DFT results

Formula & Case & Functional & Remark & Result \\
\hline
aqueous reaction Si(NH2)3(N(CH3)(SiH3)) + H3PO4 → SiH3(NHCH3) + Si(NH2)3(OP(O)(OH)2) & in pure water, 1 M undissociated molecules, continuum solvation only & PBE0-D3(BJ)/SMD//B3LYP-D4 & checked against only a few measurements & Gibbs free energy of reaction at 25 °C -86.2 kJ mol⁻¹ \\
reaction of Si(NH$_2$)$_3$(NHBH$_2$) with H$_2$O in water to give BH$_2$(NH$_2$) and Si(OH)(NH$_2$)$_3$ & in pure water, 1 M undissociated molecules, continuum solvation only & r2SCAN-D4/SMD//B3LYP-D4 & checked against only a few measurements & Gibbs free energy of reaction at 25 °C -60.0 kJ mol⁻¹ \\
the aqueous reaction H3PO4 + Si(OH)3(OBF2) → P(O)(OH)2(OBF2) + Si(OH)4 & undissociated molecules at 1 mol/L in pure water, no explicit solvent & ωB97M-V/C-PCM//B3LYP-D4 & checked against only a few measurements & Gibbs free energy of reaction at 25 °C 21.6 kJ mol⁻¹ \\
reaction of H$_2$O$_2$ with GeH$_2$(SiH$_3$)$_2$ in water to give H$_2$O and GeH$_2$(SiH$_3$)(OSiH$_3$) & in pure water, 1 M undissociated molecules, continuum solvation only & ωB97M-V/SMD//B3LYP-D4 & checked against only a few measurements & Gibbs free energy of reaction at 25 °C -418.4 kJ mol⁻¹; ΔE$_{elec}$ of reaction -433.1 kJ mol⁻¹ \\